{"formula": "tetragonal Ir₂LaSb₂", "sg": "#129", "xc": "DFT-r2SCAN", "ρ_calc [g cm⁻³]": 11.63, "energy above the convex hull of competing phases [meV per atom]": 21, "atomisation energy per atom [eV/atom]": 5.41, "density of states at the Fermi level [per eV per atom]": 0.59}